Computed values

Calculations on Ti3GaC (Pm-3m) with PBEsol+SOC yield a density of states N(E) averaged over approximately E_F ± 0.2 eV of 0.625 states/eV per atom. With LAK, we obtain for Ti5Ge2Si3 (P2/m) (pressure: 1.5 GPa) (remark: doubtful) a density of states N(E) averaged over approximately E_F ± 0.2 eV of 0.467 states/eV per atom.